formula	symmetry	system	theory	median free path (heat carriers) [nm]	median speed (heat carriers) [km/s]	median lifetime (heat carriers) [ps]
BiMgO(PO4)	P2_1/c	T = 600 K	r2SCAN meta-GGA	17	2.6	5.8
platinum disulfide	Fd-3m	T = 600 K	r2SCAN meta-GGA	150	2.3	66